Within PBEsol on HSE06 geometries, C on Si's site with added H (charge -1; 3.8 Å into the Si from the interface; nearest its centre are C at 0.6 Å, H at 0.6 Å and Si at 2.1 Å) in a stack of SiO2 on Si(001) (remark: atoms' shifts narrowly missed their lab check; one small model of the interface) is found to have a defect-induced ΔEB(Si 2p) (initial state, averaged over 2 atoms 3.7 Å from the defect center, higher of 2 distinct values there) of -0.18 eV, a defect-induced initial-state Si 2p core-level shift for one atom 3.8 Å from the defect center of -0.61 eV, a defect-induced initial-state O 1s core-level shift for one atom 3.9 Å from the defect center of -0.61 eV, a defect-induced ΔEB(Si 2p) (initial state, averaged over 3 atoms 3.9 Å from the defect center, lower of 2 distinct values there) of -0.36 eV, a defect-induced initial-state Si 2p binding-energy shift for one atom 3.9 Å from the defect center (higher-valued of 2 site types at that distance) of -0.32 eV and a defect-induced initial-state Si 2p core-level shift for one atom 4.0 Å from the defect center of -0.52 eV.